First-principles data

Crystal  Space group  System  Theory  Remark  Average volume per atom [Å^3/atom]
K3NbSe2Te2  Fmm2, No. 42  -  PBEsol+D3(BJ)  -  31.8
GdAgOSe  P4/nmm, No. 129  -  SevenNet-0 (machine-learned potential)  -  18.9
Sc-Co-Al compound Sc3Co2Al4  P-6, No. 174  FM  DFT-PBEsol  -  16.1
zirconium tantalum molybdenum sulfide ZrTaMo2S8  Pmm2, No. 25  (010) biaxial strain, ε = +2%  GFN1-xTB (tight binding)  doubtful: it relaxed to a cell whose proportions differ from the given one's by over 8%  18.8